## low-density a-InGaZnO4 (ρ = 5.24 g/cm³), O atom (neighbours Ga at 1.87 Å (which has 4 O), Zn at 2.04 Å (4 O), In at 2.25 Å (6 O), In at 2.25 Å (5 O); 3.89 Å from the defect) at an O vacancy holding one H (charge -1; as H on metal; the missing O was bonded to 2 In and 2 Zn; nearest metals Zn at 2.1 Å, In at 2.2 Å, In at 2.3 Å, Zn at 2.3 Å and Ga at 3.4 Å)
HSE06 on r2SCAN geometries results
remark: such values missed their lab check; a learned potential made the glass; it may ionize in a larger cell; metals trap two of the electrons, and in HSE06 such forms are almost never as stable as charge +1
C_Q (e²qQ/h) of ¹⁷O: -1.60 MHz
electric-field-gradient (EFG) asymmetry η: 0.76